Simulation summary

formula; space group; method; density of states at the Fermi level [per eV per atom]
Sc4SiC2Bi; P-6m2, no. 187; r²SCAN; 0.30